Simulation summary

compound; space group; case; method; remark; result
monoclinic zirconium dioxide; -; complex formed by substitutional Nb on the Zr site and the F interstitial, charge +1, spin 1/2, about C1 symmetry, nucleus: Zr with 7 O at 2.07 to 2.26 Å, 2.2 Å from the atom with the most spin; DD-PBE0 on HSE06 geometries; "a lower, rearranged state exists; the isotropic part is numerically unsure by about 3 MHz; the isotropic part lacks core polarization"; isotropic ⁹¹Zr hyperfine coupling a 8.70 MHz
(V, Li) co-doped rutile TiO2 with 3 V and 1 Li on Ti sites in 16 formula units; -; lowest arrangement found, stress-free, space group P1, the ideal rutile cell's axes a ≤ b; r²SCAN+rVV10; not checked against measurements; "lattice constant a 4.584 Å; lattice constant b 4.585 Å; lattice constant c 2.934 Å; volume per formula unit 30.83 Å³; largest deviation of a cell angle from 90° 0.8 degrees"
GaAl7N8; Cm, #8; substitutional vanadium on the Al site, an ordered alloy, on the 4b site with 4 N neighbours at a mean 1.89 Å; r²SCAN with HSE06 band edges; this method missed its lab check on levels; "zero phonon line (electron capture at charge +1) 2.66 eV; relaxation energy (electron capture at charge +1) 0.69 eV; mean phonon energy (electron capture at charge +1) 91 meV; lower bound on the Huang Rhys factor (electron capture at charge +1) 7.6; classical barrier to nonradiative capture (electron capture at charge +1) 1.41 eV; emission width at 300 K (electron capture at charge +1) 0.61 eV"
fifth transition state in the aqueous cleavage of the Si-Ge bond of SiF3-Ge(GeH3)3 (a cluster model of SiGe) by OH⁻; -; "3 further explicit waters, etchant at 1 mol/L, associative path; at this point: H transfer"; B3LYP-D4/C-PCM; -; "Si-Ge distance (bond to the leaving group) 4.943 Å; magnitude of the imaginary frequency 1275 cm-1"
aqueous conversion of [Ca(C2HO4)(H2O)6]⁺ (dodecahedral, singlet, ligand bound by 2 carboxyl O, protonated at carboxyl O) to [Ca(C2HO4)(H2O)7]⁺ (dodecahedral, singlet, ligand bound by 1 carboxyl O, protonated at carboxyl O); -; "balanced by liquid water; ligand, in any protonation state: oxalate"; LC-ωPBE-D3(BJ)/SMD//B3LYP-D4 with no outer waters; not checked against measurements; standard Gibbs energy change at 25 °C 14.7 kJ/mol
amorphous In-Ga oxide (In:Ga = 1:2); -; "O atom (neighbours Ga at 1.82 Å (which has 4 O), In at 2.11 Å (6 O), In at 2.14 Å (6 O); 3.88 Å from the defect) at an O vacancy (charge 0; the missing O was bonded to 1 In and 2 Ga; nearest metals Ga at 1.6 Å, Ga at 1.8 Å, In at 2.2 Å, Ga at 3.2 Å and Ga at 3.5 Å)"; r²SCAN with half a core hole; "such values missed their lab check; a learned potential made the glass"; "shift of the onset of the O K-edge absorption (relative to the same atom without the defect) -0.43 eV; shift of the centroid of the O K-edge absorption (relative to the same atom without the defect) -0.13 eV"
Ni(CH2CHCH2)2 + GeH4 → NiH(CH2CHCH2) + GeH3CH2CHCH2 (gas-phase ligand exchange); -; -; transition-state theory with Eckart tunneling on PBE0-D3(BJ)//ωB97X-D3(BJ); not checked against measurements; "log10 of the rate constant in cm³ molecule⁻¹ s⁻¹ (100 °C, high-pressure limit) -27.7; log10 of the rate constant in cm³ molecule⁻¹ s⁻¹ (200 °C, high-pressure limit) -23.1; log10 of the rate constant in cm³ molecule⁻¹ s⁻¹ (300 °C, high-pressure limit) -20.7; log10 of the rate constant in cm³ molecule⁻¹ s⁻¹ (400 °C, high-pressure limit) -19.5"
Co(0001) (clean surface); -; Si atom (bonded to 2 H and 2 I) of intact adsorbed SiH2I2, coverage 1.19 per nm²; RPBE ΔSCF on r²SCAN+rVV10 geometries; "not checked against measurements; at best metastable, as a reacted form is lower"; core-level Si 2p3/2 binding-energy shift (relative to Si bonded to 2 H and 2 I in gaseous SiH2I2, after adding the adsorbate-free surface's work function) -2.46 eV
diffusion of the interstitial H along the Σ5 (210)[001] symmetric tilt grain boundary in fluorite NiSi2; -; -; PBEsol; not checked against measurements; "migration barrier (along [001]) 1.03 eV; migration barrier (along [1-20]) 1.11 eV; migration barrier in the easiest direction minus the bulk's 0.62 eV; migration barrier in the easiest direction minus the bulk's, plus the segregation energy -0.53 eV"
the reaction SiICH3* → CH3* + SiI* on Si-terminated ZrSi2(021) (axes c < a < b); -; -; rev-vdW-DF2; not checked against measurements; reaction energy (each species adsorbed separately) -0.57 eV
second transition state in the aqueous cleavage of the Si-O bond of Si(OSiH3)2(OH)-OH (a cluster model of SiO2) by HF with H3PO4; -; "3 further explicit waters, etchant at 1 mol/L, its parts already together, associative path; at this point: H transfer"; ωB97M-V/SMD//B3LYP-D4; -; "Si-O Wiberg bond order (bond to the leaving group) 0.60; intrinsic atomic orbital charge on the central Si 1.91 e; intrinsic atomic orbital charge on the leaving O -0.79 e"
N vacancy close to the GaN(0001)/Al2SiO5 interface; -; 3.5 Å into the GaN from interface 2, the N face, (000-1), of GaN against Al2SiO5, at a site bonded to 4 Ga; HSE06; "one site in one model; this method missed its lab check"; isotropic Ga-69 hyperfine coupling of the atom with the most spin (charge state 0) 658.6 MHz